Calculations on GaAlSb2 [R3m] with DFT-PBEsol yield an a-axis length of 4.339 Å, a cell length c of 21.25 Å, a mass per unit volume of 4.893 g/cc, an average distance from each atom to its closest neighbor of 2.652 Å, a d_min(Sb–first shell) of 2.649 Å and a d_max from Sb to its first coordination shell of 2.668 Å.